Within PBE0, a nearest-neighbor Sr_{La}–Mg_{Al} pair in rhombohedral LaAlO3 (remark: the host may rearrange around Mg_Al–Sr_La(+2); the host may rearrange around Mg_Al–Sr_La(+1); a level of Mg_Al–Sr_La may be missing) is found to have a double donor level (+/2+) above Ev of 0.49 eV.

Within DD-RSH-CAM, Cr_{Ag} in Ag10Si3S11 [No. 2] (crystallographic site 2i, (x, y, z) = (0.01, 0.27, 0.31)) is found to have a donor level (0/+) above Ev of 1.89 eV.

Within HSE06, Al_{C} in scandium carbide (Sc4C3) [No. 220] is found to have a donor level (0/+) above Ev of 0.03 eV, a donor level (0/+) below Ec of 0.98 eV, an acceptor level (-/0) above Ev of 0.17 eV and an acceptor level (-/0) below Ec of 0.84 eV.

Sb vacancy in RhSbS3 [Pnma] was studied in HSE06, where its double acceptor level (2-/-) above Ev equals 0.57 eV, its double acceptor level (2-/-) below Ec equals 0.67 eV, its triple acceptor level (3-/2-) above Ev equals 0.61 eV and its triple acceptor level (3-/2-) below Ec equals 0.63 eV.

P vacancy in Ag3Sn2Si3P6 [I-43m] was studied in HSE06, where its acceptor level (-/0) above Ev equals 0.02 eV and its acceptor level (-/0) below Ec equals 0.49 eV.

Within DD-RSH-CAM, As_{Se} in sodium platinum selenide (Na2PtSe2) [No. 36] (site at 0 0.22 0.5, multiplicity 4, Wyckoff letter a) is found to have an acceptor level (-/0) above Ev of 1.35 eV and an acceptor level (-/0) below Ec of 1.03 eV.

Interstitial W in Lu2WO6 [P212121] was studied in r2SCAN with HSE06 band edges (remark: further charges may be stable; From another starting structure this defect rearranged the whole cell, so a lower form exists, its energies are upper limits, and its levels may be wrong), where its transition level (5+/6+) above Ev equals 2.37 eV, its transition level (5+/6+) below Ec equals 2.59 eV, its transition level (2+/5+) above Ev equals 2.94 eV, its transition level (2+/5+) below Ec equals 2.03 eV, its double donor level (+/2+) above Ev equals 3.48 eV and its double donor level (+/2+) below Ec equals 1.49 eV.

Cu on Mg's site in MgSeO4 [Pnma] was studied in r2SCAN with HSE06 band edges (remark: further charges may be stable), where its donor level (0/+) above Ev equals 1.23 eV, its donor level (0/+) below Ec equals 4.39 eV, its acceptor level (-/0) above Ev equals 4.24 eV and its acceptor level (-/0) below Ec equals 1.38 eV.

V_{Sb} in CuAu-ordered GaSb0.5As0.5 [No. 115] was studied in DD-RSH-CAM (remark: further charges may be stable), where its transition level (-/+) above Ev equals 0.04 eV and its transition level (-/+) below Ec equals 0.65 eV.

Within DD-RSH-CAM, V_{Bi} in strontium magnesium bismuth antimonide (Sr2MgBiSb) [No. 36] is found to have a double donor level (+/2+) above Ev of 0.15 eV, a double donor level (+/2+) below Ec of 1.10 eV, a donor level (0/+) above Ev of 1.10 eV and a donor level (0/+) below Ec of 0.15 eV.

Within r2SCAN+rVV10 with HSE06 band edges, H_{i} in AgC6F5 [No. 63] is found to have a donor level (0/+) above Ev of 0.53 eV.

Mn_{Hf} in Hf3SiO8 [No. 121] (Wyckoff position 4d (0, 0.5, 0.25)) was studied in r2SCAN with HSE06 band edges, where its double acceptor level (2-/-) above Ev equals 3.31 eV and its double acceptor level (2-/-) below Ec equals 3.01 eV.

Mn_{In} in barium bismuth indium selenide (Ba2BiInSe5) [No. 36] was studied in r2SCAN+rVV10 with HSE06 band edges, where its acceptor level (-/0) above Ev equals 0.45 eV and its acceptor level (-/0) below Ec equals 1.33 eV.

Within r2SCAN with HSE06 band edges, Mg_{i} in Mg2SiO4 [No. 36] (remark: further charges may be stable) is found to have a transition level (0/2+) above Ev of 4.42 eV and a transition level (0/2+) below Ec of 2.32 eV.

Within r2SCAN with HSE06 band edges, W on Ta's site in Li7TaO6 [R3] is found to have a donor level (0/+) above Ev of 4.02 eV, a donor level (0/+) below Ec of 2.08 eV, an acceptor level (-/0) above Ev of 4.88 eV, an acceptor level (-/0) below Ec of 1.22 eV, a double acceptor level (2-/-) above Ev of 5.92 eV and a double acceptor level (2-/-) below Ec of 0.17 eV.

V_{O} in indium niobium oxide (InNbO4) [No. 12] (crystallographic site 4i, (x, y, z) = (0.13, 0, 0.99)) was studied in HSE06, where its double acceptor level (2-/-) above Ev equals 4.46 eV and its double acceptor level (2-/-) below Ec equals 0.59 eV.